DFT results

When Ba8La (space group I4/mmm) is calculated with r²SCAN, the formation energy from the elements is 0.05 eV/atom. When Sc₃MgPd₄ (space group R3̄m) is calculated with r²SCAN, the formation energy from the elements is -0.87 eV/atom. When Ra2SrNpO6 (space group P21/c) is calculated with r²SCAN, the formation energy from the elements is -3.20 eV/atom. When PbCdIn₂I₆ (space group R3) is calculated with r2SCAN+rVV10, the formation energy from the elements is -0.56 eV/atom. We ran r2SCAN+U+rVV10 on EuNi(OH)₂Cl₂ (space group P3m1) and found that its formation energy from the elements is -1.60 eV/atom. When AuBr₂ (space group P1̄) is calculated with r2SCAN+rVV10, the formation energy from the elements is -0.15 eV/atom. We ran r2SCAN+U on SrNi3(CO3)4 (space group R32) and found that its formation energy from the elements is -1.73 eV/atom. When scandium thiophosphate (space group P1̄) is calculated with r2SCAN+rVV10, the formation energy from the elements is -1.09 eV/atom. We ran r2SCAN+U on Na₂Co₅Mo₄O₁₆Cl₄ (space group P1̄) and found that its formation energy from the elements is -1.74 eV/atom. We ran r2SCAN+rVV10 on Na₂PmYTe₄ (space group P2/m) and found that its formation energy from the elements is -1.58 eV/atom. We ran r²SCAN on DyZn₁₂ (space group I4/mmm) and found that its formation energy from the elements is -0.22 eV/atom. We ran r2SCAN+rVV10 on MnSAt (space group Pmmn) and found that its formation energy from the elements is -0.66 eV/atom. When Cs₂HgNpCl₆ (space group Pmmn) is calculated with r2SCAN+rVV10, the formation energy from the elements is -2.04 eV/atom. When Ba4CdRu3O12 (space group C2/m) is calculated with r²SCAN, the formation energy from the elements is -2.06 eV/atom. We ran r2SCAN+rVV10 on K₄NdAc₃S₈ (space group R3̄m) and found that its formation energy from the elements is -2.18 eV/atom. When α-ZnP2O6 (space group C2/c) is calculated with r²SCAN, the formation energy from the elements is -2.22 eV/atom. In the lab, ZnP2O6 (phase not stated) shows a formation enthalpy of -497.9 kcal/mol (single crystal, 298.15 K).